DFT results

- (-111)-oriented monoclinic HfO2 after surface hydroxylation (2.3 × 10¹⁴ terminal and 2.3 × 10¹⁴ bridging OH groups/cm²), surface O atom (bonded to 3 Hf, and to Hf of the adsorbate; 1.3 Å below the adsorbate-free surface's top heavy atom) beside intact adsorbed Hf(OMe)4, at a coverage of 0.76/nm²: PBEsol ΔSCF on r²SCAN+rVV10 geometries (remark: its lab check passed, but had no case like this; a bond of the surface opens) O 1s binding energy (referenced to the vacuum level of the adsorbate-free surface, calibrated to one measured line) 535.47 eV, O 1s relative binding energy (substrate line set to zero) 0.12 eV
- α-cristobalite SiO2(101) with 4.9 single silanols per nm², O atom (in C4H12NOSi; bonded to C and Si; accepting an H bond from O) of the adsorbed product of the step O-SiMe2(NMe2)* + N2O → O-SiMe(NMe2)(OMe)* + N2 (earlier: SiMe2(NMe2)2 binds at O-H and loses NMe2 as HNMe2), coverage 0.61 per nm²: r²SCAN ΔSCF on r²SCAN+rVV10 geometries (remark: its lab check passed, but had no case like this; the product may have lower forms) O 1s binding energy (referenced to the vacuum level of the adsorbate-free surface, calibrated to one measured line) 538.36 eV, O 1s relative binding energy (substrate line set to zero) 0.39 eV, initial-state contribution to the substrate-referenced oxygen 1s binding-energy shift 0.39 eV, final-state contribution to the O 1s core-level shift relative to the substrate peak 0.00 eV